Computed values

polar o-phase Hf0.5Zr0.5O2 (Pca2_1) doped with Mg on 3.12% of cation sites, with 1.56% of the O sites vacant for charge compensation and a further 1.56% vacant uncompensated (stress-free, one quasi-random Zr16Hf15MgO62 cell) was studied in r2SCAN+rVV10, where its average effective coordination number of Mg equals 5.6, its mean bond length at Mg sites equals 2.121 angstrom, its average effective coordination number of Hf equals 6.7, its mean bond length at Hf sites equals 2.126 angstrom, its average effective coordination number of Zr equals 6.4 and its mean bond length at Zr sites equals 2.142 angstrom. antipolar orthorhombic (Pbca) ZrO2 with Mg on 6.25% of the cation sites and compensating vacancies on 3.12% of the O sites (clamped to the polar phase's (111) plane at -2% biaxial strain, in its own lowest orientation, one quasi-random Zr30Mg2O62 cell) was studied in r2SCAN+rVV10, where its average effective coordination number of Mg equals 5.7, its mean bond length at Mg sites equals 2.111 angstrom, its average effective coordination number of Zr equals 6.7, its mean bond length at Zr sites equals 2.135 angstrom, its average effective coordination number of O equals 3.4 and its mean bond length at O sites equals 2.133 angstrom. the 8-formula-unit perovskite SrZrO3 cell containing 1 Mg and 2 Ta in place of Zr atoms (lowest arrangement found, stress-free, space group P-1) was studied in r2SCAN+rVV10 (remark: not checked against measurements), where its effective CN of Mg atoms equals 5.9, its maximum Mg displacement from the ideal position equals 0.00 angstrom, its average distance from Ta to its bonded neighbors equals 1.989 angstrom, its shortest nearest-neighbour bond length at Ta sites equals 1.958 angstrom, its effective CN of Ta atoms equals 6 and its maximum Ta displacement from the ideal position equals 0.00 angstrom.